[HSE06 hybrid DFT] TaZrLuO6 in P42nm: computed E_gap = 4.97 eV
[DFT (PBEsol)] La2FeAlO6 in I4/m (remark: not the ground state; without LO-TO splitting): top zone-centre optical mode = 717 cm⁻¹
[r2SCAN meta-GGA] Al2Ga2BSb5 in R3m: formation energy from the elements = -0.03 eV/atom
[DFT (PBEsol)] AgScSe2 in P-421m: Debye temperature from elastic constants = 272.1 K